Within r2SCAN+D3(BJ)-ATM, a substitutional Sb impurity at the S site (site 6 of 6) in Cd4Hg3S6Se (space group P1) (1/12 substitution) (remark: doubtful) is found to have a net spin magnetization integrated over the cell of 0.330 μ_B and a maximum local spin moment of 0.077 μ_B.
Within optB88-vdW, the (100) Au6Hf2Ru surface (space group C2/m) (film thickness 12.0 Å) is found to have a work function Φ of 4.2 eV.
Within DFT-PBEsol, the (0001) CoNi surface (space group R-3m) (film thickness 8.0 Å) is found to have a net spin moment of 1.2 μB/atom.
Within DFT (r2SCAN), a substitutional Sb impurity at the Te site in AuKTe (space group P6_3/mmc) (1/8 substitution) is found to have an a of 4.686 Å, a unit-cell edge length c of 9.949 Å, a mean dopant-site bond length (CN = 3) of 2.630 Å and a relative change in mean atomic volume of 0.421 %.
Mg3Pd2In (space group P4/mmm) was studied in r2SCAN+SOC, where its E_f equals -0.5 eV atom⁻¹.
Within DFT (r2SCAN), a neutral Zn vacancy in Mg2ScZn (space group F-43m) (32-atom cell) is found to have a D(E) averaged from about 0.4 eV below to about 0.4 eV above EF of 0.447 states/eV per atom.
Within SCAN+rVV10, the (100) HfOTi2 surface (space group Cmmm) (film thickness 11.4 Å) is found to have a D(E) averaged from about 0.2 eV below to about 0.2 eV above EF of 0.790 states/eV per atom.
Pd4In3Al (space group P4/mmm) was studied in SevenNet-0 (machine-learned potential), where its incompressibility equals 132 GPa.
the (111) fluorite-type titanium hydride surface (film thickness 12.6 Å) was studied in DFT (LDA) (remark: doubtful: it includes the strain energy of another functional's geometry), where its surface energy equals 1.8 J/m^2.
Zn5HgS6 (space group P1) was studied in DFT (LDA) (remark: doubtful: the cell and its end members may not have kept one structure), where its mixing energy relative to HgS and ZnS in the P3221 structure equals 20.26 meV/atom.
Ni5GaSe2 (space group I4/mmm) was studied in optB86b-vdW (remark: doubtful: it includes the strain energy of another functional's geometry), where its E_f equals -0.3 eV atom⁻¹.
LuNb2O8Sc (space group P2) was studied in B3LYP, where its theoretical bandgap energy equals 5.4 eV.